Simulation summary

SiGe3N4O2 in P1
functional: hybrid DFT (HSE06)
remark: doubtful: it includes the strain energy of another functional's geometry
mixing enthalpy with respect to Cmc21 Si2N2O and Cmc21 Ge2N2O: 1.560 meV/atom

Ge1 N4 O2 Si3 in #1
functional: r2SCAN+D3(BJ)
remark: doubtful: it includes the strain energy of another functional's geometry
mixing enthalpy with respect to Cmc21 Si2N2O and Cmc21 Ge2N2O: 1.790 meV/atom